compound; symmetry; case; functional; result; observed
TiZrCS; R3m, no. 160; -; DFT-PBE; "lattice constant a 3.346 Å; lattice constant c 17.60 Å; density 5.345 g/cm³; mean distance to the nearest neighbour 2.317 Å; shortest distance between two atoms 2.196 Å"; -
In2GaAlO6; P-6m2; P substituting for O (next to 3 Al), 1 in 18; DFT-PBE; "lattice constant a 3.413 Å; lattice constant c 12.06 Å; mean distance from the doped site to its 3 nearest neighbours 2.284 Å; change in volume per atom 4.561 %"; -
AlIn3AsSb3; R3m, no. 160; -; DFT-PBEsol; "lattice constant a 4.034 Å; lattice constant c 42.75 Å"; -
Hg2STe; R3m; Sb substituting for Te, 1 in 7; DFT-PBEsol; "lattice constant a 4.359 Å; lattice constant c 21.73 Å; mean distance from the doped site to its 4 nearest neighbours 2.700 Å; change in volume per atom -0.440 %"; -
Mo2WTa; P2/m, no. 10; -; DFT-PBEsol; "lattice constant a 2.758 Å; lattice constant b 4.458 Å; lattice constant c 5.261 Å; β of the conventional cell 99.94 °"; -
tohdite (HAl5O8); -; germanium substituting for aluminum (site 1 of 3), 1-in-10 replacement; DFT (r2SCAN); "lattice constant a 5.630 Å; lattice constant c 8.879 Å; mean distance from the doped site to its 6 nearest neighbours 2.053 Å; change in volume per atom 3.477 %"; -
corundum-type In2O3; -; germanium substituting for indium, 1-in-16 replacement; DFT (LDA); "lattice constant a 5.455 Å; lattice constant c 14.36 Å; mean distance from the doped site to its 6 nearest neighbours 1.959 Å; change in volume per atom -0.901 %"; -
ZrNbC2; P4/mmm; Hf substituting for Zr, 1 in 8; DFT-PBE; "lattice constant a 3.245 Å; lattice constant c 4.581 Å; mean distance from the doped site to its 6 nearest neighbours 2.280 Å; change in volume per atom -0.250 %"; -
Ga2InP3; I-4m2, no. 119; -; DFT-PBEsol; "lattice constant a 3.938 Å; lattice constant c 16.83 Å; density 4.417 g/cm³; mean distance to the nearest neighbour 2.394 Å; shortest distance between two atoms 2.368 Å"; -
PbZnS2; R3m; -; r2SCAN+rVV10; "lattice constant a 3.871 Å; lattice constant c 21.92 Å"; -
C15 Al2Y; -; -; DFT-PBEsol; lattice constant a 7.808 Å; a = 7.843 Å (Cu2Mg type)
MoZrN2; P-6m2, no. 187; tungsten substituting for molybdenum, 8.33% W-doped; DFT (r2SCAN); "lattice constant a 3.641 Å; lattice constant c 4.464 Å; mean distance from the doped site to its 5 nearest neighbours 2.104 Å; change in volume per atom -0.024 %"; -